{"formula": "β-zirconium monosilicide", "sg": "Cmcm", "case": "uniaxial [010] strain of +2.4%, laterally clamped", "xc": "HLE17", "density of states within about 0.2 eV of the Fermi energy [states/eV per atom]": 0.315, "Fermi-surface average of v_F [10⁵ m/s]": 4.576}
{"formula": "1T-ZrTe2", "sg": "P-3m1", "case": "+3% uniaxial strain along [1-100]", "xc": "DFT (LDA)", "density of states within about 0.2 eV of the Fermi energy [states/eV per atom]": 0.311, "Fermi-surface average of v_F [10⁵ m/s]": 4.028, "E_strained − E_unstrained [meV per atom]": 5.744, "stress along the uniaxial loading direction (positive for tension) [GPa]": 2.154}
{"formula": "TaGa2Al3", "sg": "P-4m2", "xc": "hybrid DFT (HSE06)", "density of states within about 0.2 eV of the Fermi energy [states/eV per atom]": 0.371}
{"formula": "In7Sn2", "sg": "P-31m", "case": "+1.6% biaxial strain in (11-20), no Poisson relaxation", "xc": "OFR2", "remark": "doubtful", "density of states within about 0.2 eV of the Fermi energy [states/eV per atom]": 0.456}
{"formula": "Sc2GaP", "sg": "Cmcm", "case": "-1% biaxial strain parallel to (001)", "xc": "optPBE-vdW", "density of states within about 0.2 eV of the Fermi energy [states/eV per atom]": 0.546, "E_strained − E_unstrained [meV per atom]": 1.725, "mean biaxial stress (tension positive) [GPa]": -1.487}
{"formula": "LaYPt2", "sg": "Amm2", "xc": "DFT-PBEsol", "density of states within about 0.2 eV of the Fermi energy [states/eV per atom]": 0.655, "Fermi-surface average of v_F [10⁵ m/s]": 4.856}
{"formula": "LiPdAu6", "sg": "I4/mmm", "xc": "hybrid DFT (HSE06)", "density of states within about 0.2 eV of the Fermi energy [states/eV per atom]": 0.233}
{"formula": "HfMoN2", "sg": "Pmmn", "xc": "AM05", "density of states within about 0.2 eV of the Fermi energy [states/eV per atom]": 0.523}
{"formula": "FeGa2Te4", "sg": "P-42m", "case": "-3.6% uniaxial deformation along [001]", "xc": "PBEsol+SOC", "remark": "not the ground state", "density of states within about 0.2 eV of the Fermi energy [states/eV per atom]": 0.451, "largest on-site spin moment [μ_B]": 3.108, "largest orbital moment magnitude on any atom [μ_B]": 0.140}
{"formula": "Au2In2SnSb", "sg": "P-4m2", "xc": "HISS", "density of states within about 0.2 eV of the Fermi energy [states/eV per atom]": 0.329}
{"formula": "CsCl-type RuSi", "sg": "Pm-3m", "xc": "DFT-PBEsol", "density of states within about 0.2 eV of the Fermi energy [states/eV per atom]": 0.129, "intraband plasma frequency ω_p (isotropic average) [eV]": 5.695, "(ρλ)_avg over directions [10⁻¹⁶ Ω m²]": 17.36}
{"formula": "MgIrCuAl", "sg": "F-43m", "xc": "rev-vdW-DF2", "density of states within about 0.2 eV of the Fermi energy [states/eV per atom]": 0.352, "Fermi-surface average of v_F [10⁵ m/s]": 8.152, "shear modulus (VRH average) [GPa]": 47.11, "isotropic Young's modulus in the Voigt–Reuss–Hill (VRH) scheme [GPa]": 127.3, "stiffness matrix element C11 [GPa]": 165.5, "stiffness matrix element C12 [GPa]": 131.2}
{"formula": "NbSbS", "sg": "Immm", "xc": "hybrid DFT (HSE06)", "density of states within about 0.2 eV of the Fermi energy [states/eV per atom]": 0.618}
{"formula": "NiAuIn", "sg": "Imma", "case": "+2% uniaxial deformation along [010]", "xc": "WC", "density of states within about 0.2 eV of the Fermi energy [states/eV per atom]": 0.443}
{"formula": "VNbW2C2", "sg": "Pm", "xc": "DFT (LDA)", "density of states within about 0.2 eV of the Fermi energy [states/eV per atom]": 0.445}
{"formula": "TiNbGaAl", "sg": "Pmmm", "xc": "HISS", "density of states within about 0.2 eV of the Fermi energy [states/eV per atom]": 0.365, "Fermi-surface average of v_F [10⁵ m/s]": 7.001}
{"formula": "famatinite Cu3SbS4", "sg": "I-42m", "case": "+1% uniaxial deformation along [100]", "xc": "DFT-PBEsol", "density of states within about 0.2 eV of the Fermi energy [states/eV per atom]": 0.270, "E_strained − E_unstrained [meV per atom]": 0.305, "stress along the uniaxial loading direction (positive for tension) [GPa]": 0.498}
{"formula": "purple plague (gold dialuminide)", "case": "-1.5% biaxial strain in (111), no Poisson relaxation", "xc": "hybrid DFT (HSE06)", "density of states within about 0.2 eV of the Fermi energy [states/eV per atom]": 0.261, "Fermi-surface average of v_F [10⁵ m/s]": 12.37, "E_strained − E_unstrained [meV per atom]": 6.682, "mean biaxial stress (tension positive) [GPa]": -4.093}
{"formula": "TaAuAl", "sg": "P4/nmm", "xc": "WC", "density of states within about 0.2 eV of the Fermi energy [states/eV per atom]": 0.491}
{"formula": "Si2CGe", "sg": "Pmn21", "case": "+1.2% uniaxial strain along [010]", "xc": "BEEF-vdW", "density of states within about 0.2 eV of the Fermi energy [states/eV per atom]": 0.175}
{"formula": "SnPbSi2CGe3", "sg": "Cm", "xc": "DFT (LDA)", "density of states within about 0.2 eV of the Fermi energy [states/eV per atom]": 0.105}
{"formula": "RhAg", "sg": "P-3m1", "xc": "DFT (LDA)", "density of states within about 0.2 eV of the Fermi energy [states/eV per atom]": 1.065, "Fermi-surface average of v_F [10⁵ m/s]": 3.492}
{"formula": "Hg4SSe2Te", "sg": "Cmmm", "xc": "LDA+U", "density of states within about 0.2 eV of the Fermi energy [states/eV per atom]": 0.523}
{"formula": "Mo2CuRh", "sg": "P4/mmm", "xc": "DFT (r2SCAN)", "density of states within about 0.2 eV of the Fermi energy [states/eV per atom]": 0.975, "Fermi-surface average of v_F [10⁵ m/s]": 3.648, "intraband plasma frequency ω_p (isotropic average) [eV]": 6.179, "ħω_p,ab [eV]": 6.188, "Drude ħω_p (c-axis component) [eV]": 6.163, "(ρλ)_avg over directions [10⁻¹⁶ Ω m²]": 6.471}